DFT results

formula & space group & method & remark & magnetization M [Bohr magnetons per atom] \\
\hline
Rh₄Mg₉Ca₂ & I4/mmm & r2SCAN & - & 0.00 \\
Cu3VTe3Se & R3m & r2SCAN & - & 0.00 \\
Mn₂B & P1̄ & r2SCAN & the magnetic order is undecided & 0.46 \\
Zr₃ScN₃ & Pm3̄m & r2SCAN & the magnetic order is undecided & 0.09 \\
ordered Ga₂Sn₀.₈₇₅Ge₀.₁₂₅O₅ & Pmm2 & r²SCANh & - & 0.00 \\
AcTcGe3 & Pm-3n & r2SCAN & - & 0.00 \\
Ti4Ge7TcF32 & Pm & r²SCAN+rVV10 & the magnetic order is undecided & 0.11 \\
CuNi₃N & Pm3̄m & r2SCAN & - & 0.20 \\
Sn₂In₂O₇ & Fd3̄m & r2SCAN & - & 0.00 \\
AlTl₄Br₃Cl₄ & P6₃ & r²SCAN+rVV10 & - & 0.00 \\
Cs2WO4 & Cmcm & r²SCAN+rVV10 & - & 0.00 \\
UMnO₄ & Cmmm & r²SCAN+U & - & 0.83 \\